With r²SCAN, we obtain for Ag1 Cu1 (space group P3m1) a density of states within about 0.2 eV of the Fermi level of 0.270 states/eV per atom and a mean Fermi velocity of 11.92 10⁵ m/s.
With GGA-PBE, we obtain for the (100) facet of Co1 Cu1 (space group C2/m) (4.1 Å thick film) a density of states within about 0.2 eV of the Fermi level of 0.970 states/eV per atom, a spin polarisation near the Fermi level of -67.25 % and a largest spin moment on one atom of 1.764 μB.
Calculations on the (11-20) facet of Bi1 Pd1 Pt1 Sb1 (space group P3m1) (4.2 Å thick film) with BLYP yield a density of states within about 0.2 eV of the Fermi level of 0.510 states/eV per atom.
With rev-vdW-DF2, we obtain for the (110) surface of MnFePtNi (space group P4mm) (11.4 Å film) a density of states within about 0.2 eV of the Fermi level of 0.841 states/eV per atom, a spin polarisation near the Fermi level of -42.77 % and a largest spin moment on one atom of 3.905 μB.
Calculations on MnP-type nickel monosilicide with RPBE yield a density of states within about 0.2 eV of the Fermi level of 0.262 states/eV per atom.
With GGA-PBEsol, we obtain for a (010) film of platinum digermanide (PtGe2) (~12 Å thick, outermost Ge replaced by Al) a density of states within about 0.2 eV of the Fermi level of 0.488 states/eV per atom.
Calculations on C11b tungsten silicide with SCAN yield a density of states within about 0.2 eV of the Fermi level of 0.061 states/eV per atom.
Calculations on the (010) facet of Mo1 Ti1 (space group Cmmm) (9.3 Å thick film) with GGA-PBEsol yield a density of states within about 0.2 eV of the Fermi level of 1.194 states/eV per atom.
With GGA-PBEsol, we obtain for orthorhombic ruthenium diboride a density of states within about 0.2 eV of the Fermi level of 0.217 states/eV per atom.
With GGA-PBE, we obtain for the (11-20) facet of C2 Sc1 Ta1 (space group R-3m) (9.5 Å thick film) a density of states within about 0.2 eV of the Fermi level of 0.274 states/eV per atom.
Calculations on the (10-10) facet of C1 N2 Ti3 (space group P-3m1) (5.2 Å thick film) with r²SCAN yield a density of states within about 0.2 eV of the Fermi level of 0.442 states/eV per atom.
With GGA-PBE, we obtain for the (0001) facet of Pt2 Si3 (space group P63/mmc) (6.1 Å thick film) a density of states within about 0.2 eV of the Fermi level of 0.349 states/eV per atom.
Calculations on the (100) surface of SrPd2P2 (space group I4/mmm) (4.2 Å film) with GGA-PBEsol (remark: doubtful) yield a density of states within about 0.2 eV of the Fermi level of 0.266 states/eV per atom.
Calculations on the (110) facet of B2 iron monoaluminide (4.1 Å thick film) with GGA-PBE yield a density of states within about 0.2 eV of the Fermi level of 0.985 states/eV per atom, a spin polarisation near the Fermi level of -48.25 % and a largest spin moment on one atom of 2.268 μB.
Calculations on the (110) facet of Fe2 Pd1 Pt1 (space group Pmmm) (6.5 Å thick film) with GGA-PBEsol yield a density of states within about 0.2 eV of the Fermi level of 0.858 states/eV per atom and a spin polarisation near the Fermi level of -66.93 %.
With r²SCAN, we obtain for the (100) surface of K2Au3 (space group Immm) (7.3 Å film) (remark: doubtful) a density of states within about 0.2 eV of the Fermi level of 0.340 states/eV per atom.
With r²SCAN, we obtain for Cu3 Sn1 (space group Pmmn) a density of states within about 0.2 eV of the Fermi level of 0.262 states/eV per atom.
With LDA, we obtain for the (11-20) facet of C3 Hf2 N1 Ti2 (space group R-3m) (4.7 Å thick film) a density of states within about 0.2 eV of the Fermi level of 0.433 states/eV per atom.
Calculations on the (11-20) surface of VTiCN (space group R3m) (4.4 Å film) with GGA-PBEsol yield a density of states within about 0.2 eV of the Fermi level of 0.527 states/eV per atom.
Calculations on the (010) facet of ordered Hf0.5Ti0.5Si2 (space group Amm2) (3.6 Å thick film) with r²SCAN yield a density of states within about 0.2 eV of the Fermi level of 0.705 states/eV per atom.
With GGA-PBEsol, we obtain for the (11-20) surface of CoAuIn2Al2 (space group R-3m) (8.4 Å film) (remark: doubtful) a density of states within about 0.2 eV of the Fermi level of 0.637 states/eV per atom.
Calculations on the (001) facet of lithium nickelate (LiNiO2) (space group I41/amd) (4.2 Å thick film) with GGA-PBE yield a density of states within about 0.2 eV of the Fermi level of 0.602 states/eV per atom.
With PBEsol+SOC, we obtain for Pt1 Ru1 (space group P-6m2) a density of states within about 0.2 eV of the Fermi level of 1.357 states/eV per atom and a mean Fermi velocity of 3.417 10⁵ m/s.
With LDA, we obtain for hexagonal dinickel phosphide a density of states within about 0.2 eV of the Fermi level of 0.606 states/eV per atom.
Calculations on the (110) facet of Mg1 N2 Ta1 (space group P4/mmm) (10.9 Å thick film) with GGA-PBEsol yield a density of states within about 0.2 eV of the Fermi level of 0.173 states/eV per atom.
With GGA-PBEsol, we obtain for Hf1 Ni1 Si2 (space group Pmn21) a density of states within about 0.2 eV of the Fermi level of 0.276 states/eV per atom.
With GGA-PBEsol, we obtain for the (010) facet of O4 Ru1 W1 (space group Cmmm) (3.4 Å thick film) a density of states within about 0.2 eV of the Fermi level of 1.123 states/eV per atom.
With PW91, we obtain for the (10-10) surface of Hf3As2S3 (space group P-62m) (12.4 Å film) (remark: doubtful) a density of states within about 0.2 eV of the Fermi level of 0.123 states/eV per atom.
With LDA, we obtain for 3R-Nb2CS2 a density of states within about 0.2 eV of the Fermi level of 0.290 states/eV per atom.
Calculations on the (001) facet of FeB-type titanium monosilicide (9.9 Å thick film) with GGA-PBEsol yield a density of states within about 0.2 eV of the Fermi level of 0.841 states/eV per atom.
With GGA-PBEsol, we obtain for the (11-20) surface of GeSi2C2Sn (space group P3m1) (5.2 Å film) a density of states within about 0.2 eV of the Fermi level of 0.318 states/eV per atom.
Calculations on C1 Ta1 V1 (space group P3m1) with PW91 yield a density of states within about 0.2 eV of the Fermi level of 0.393 states/eV per atom and a mean Fermi velocity of 2.548 10⁵ m/s.